DFT results

crystal, space group, case, experimental value, theory, result
SnGeO4, "Pnc2, No. 30", -, -, rigid-ion Morse (force field), volume per atom 10.6 A^3/atom
Li2InO2F, P-3m1, -, -, HSE06, computed bandgap energy 4.62 eV
BaZnTe2O7, "Ama2, No. 40", under biaxial strain of -2% in the (001) plane, -, HSE06, lowest q = 0 optical phonon frequency ν_opt (minus sign if imaginary) 58.25 cm^-1
Cu3In2, "P-3m1, No. 164", at the lattice parameters of Ag3In2, -, MS1, density of states N(E) averaged over approximately EF ± 0.2 eV 0.297 states/eV per atom
B1 CsBr, -, -, CsBr (Pm-3m): refractive index 1.67 (infrared optical material), HSE06+BSE, ground-state direct-exciton binding energy 1.010 eV; energy of the lowest optically active exciton 4.360 eV; n at 589 nm including e–h interaction 1.756
CsNa2BiBr6, "R3, No. 146", "biaxially strained by +2.4% in the (0001) plane, cell otherwise fixed", -, PBEsol, strain-induced change in total energy 3.567 meV per atom; mean in-plane stress (negative in compression) 0.645 GPa
Pd7Au, "C2/m, No. 12", -, -, EAM (force field), volume per atom 15.0 A^3/atom
Ca3SeC3, "Cmmm, No. 65", +0.5% uniaxial strain parallel to [010], -, vdW-DF-C09, computed lowest direct band-gap energy E_dir 0.489 eV